r2SCAN run on rhombohedral perovskite LaAlO3, strontium–nitrogen complex (Sr_{La}–N_{O}) finished: charge-state transition level (3+/2+) referenced to the VBM = -0.08 eV, charge-state transition level (−/2−) referenced to the VBM = 1.49 eV